First-principles data

8H-ZnS (space group P63mc), (10-10) surface, ending in Zn3S3 over Zn3S3, from the bulk band edges / HSE06 hybrid DFT / E_vac − E_CBM: 3.61 eV [experiment: ZnS (cubic, F-43m): electron affinity 3.9 eV (298 K)]
monoclinic AuAsO4 (space group C2/c), (021) surface, O termination above a half-occupied layer of Au and As, from the bulk band edges / r2SCAN meta-GGA / E_vac − E_CBM: 5.84 eV
BaNd2NiO5 (space group Immm), (011) surface, ending in half a plane of Ba over O, from the bulk band edges / r²SCAN+U (remark: 4f levels left out) / E_vac − E_CBM: 0.50 eV
orthorhombic bismuth triselenide (space group Pnma), (201) surface, Se termination above Bi, from the bulk band edges / r²SCAN+rVV10 / E_vac − E_CBM: 4.19 eV
monoclinic Ba3Al10GeO20 (space group C2/m), (100) surface, 2 O termination above Ba, from the bulk band edges / r2SCAN meta-GGA / E_vac − E_CBM: 0.56 eV
Eu3As2S8 (space group R-3c), (10-11) surface, ending in S over As, from the bulk band edges / HSE06 hybrid DFT / E_vac − E_CBM: 3.95 eV
CaFe2O4-type BaLa2O4, (001) surface, O termination above O and Ba, from the bulk band edges / r2SCAN meta-GGA / E_vac − E_CBM: 1.19 eV
orthorhombic rubidium phosphinate (RbH2PO2) (space group Pnma), (210) surface, H termination above O, from the bulk band edges / r2SCAN meta-GGA / E_vac − E_CBM: 0.60 eV
wolframite-type magnesium molybdate, (010) surface, 2 O termination above Mg, from the bulk band edges / HSE06 hybrid DFT / E_vac − E_CBM: 3.88 eV
monoclinic perovskite bismuth scandium oxide, (111) surface, a half-occupied layer of O termination above Bi, from the bulk band edges / r2SCAN meta-GGA / E_vac − E_CBM: 2.33 eV
monoclinic Y2Bi2O7 (space group P21), (001) surface, O termination above Bi, O and O, from the bulk band edges / r2SCAN meta-GGA / E_vac − E_CBM: 3.88 eV
Na2Li2B2O5 (space group Cmcm), (100) surface, ending in Na2Li2B2O5 over Na2Li2B2O5, from the bulk band edges / r2SCAN meta-GGA / E_vac − E_CBM: 0.70 eV
monoclinic NaGaCr2O8 (space group C2/m), (001) surface, a half-occupied layer of Na termination above O, from the bulk band edges / HSE06 hybrid DFT / E_vac − E_CBM: 3.60 eV
monoclinic C10H12Br4N2Pb (space group C2/m), (110) surface, PbBr2 termination above 2 H, from the bulk band edges / HSE06 hybrid DFT / E_vac − E_CBM: 4.92 eV
monoclinic Nb2SiSe4 (space group P21/c), (001) surface, 2 Se termination above Nb2Si, from the bulk band edges / r²SCAN+rVV10 / E_vac − E_CBM: 4.54 eV
monoclinic Gd3CI3 (space group P21/m), (100) surface, 2 I termination above Gd, from the bulk band edges / HSE06 hybrid DFT / E_vac − E_CBM: 2.96 eV
trigonal magnesium dibromide (MgBr2) (space group P-3m1), (0001) surface, Br termination above Mg, from the bulk band edges / r²SCAN+rVV10 / E_vac − E_CBM: 2.41 eV
A-type gadolinium(III) oxide, (0001) surface, O termination above Gd, from the bulk band edges / r2SCAN meta-GGA / E_vac − E_CBM: 1.89 eV [experiment: Gd2O3 (Ia-3): electron affinity 2.5 eV]
BiCuSF2 (space group Cmcm), (130) surface, ending in S over Bi, from the bulk band edges / r2SCAN meta-GGA / E_vac − E_CBM: 3.61 eV
Ca3TeO6 (space group P21/c), (010) surface, ending in O over O and CaO, from the bulk band edges / r2SCAN meta-GGA / E_vac − E_CBM: 2.60 eV
Cs2NaC6N9 (space group P63/m), (11-20) surface, ending in N over half a plane of C4N4, half a plane of C4N4, N and N, from the bulk band edges / HSE06 hybrid DFT / E_vac − E_CBM: 1.62 eV
Cs3As5O9 (space group P31m), (11-20) surface, ending in 2 Cs over 2 O, from the bulk band edges / r2SCAN meta-GGA / E_vac − E_CBM: 0.61 eV
A-site-ordered perovskite CaCu3Mn4O12, (310) surface, O termination above 2 Mn (out of Cu2Mn2) and O, from the bulk band edges / r2SCAN meta-GGA / E_vac − E_CBM: 5.34 eV
keatite (SiO2) (space group P43212), (100) surface, ending in O over Si and O, from the bulk band edges / HSE06 hybrid DFT / E_vac − E_CBM: 2.07 eV [experiment: SiO2 (phase not stated): electron affinity 0.9 eV]